DFT results

formula; symmetry; functional; elastic-constant Debye temperature TD [K]; measured
CoVO4; Cmmm; CHGNet 0.3.0 (machine-learned potential); 391.6; -
TiSiC2; P-4m2; DFT (PBE); 630.1; -
lonsdaleite (C); P63/mmc; DFT (PBEsol); 2244; C (diamond, Fd-3m): Debye temperature = 2230 K (limit as T approaches 0 K)
Zn2SeTe; P3m1; DFT (PBE); 235.2; -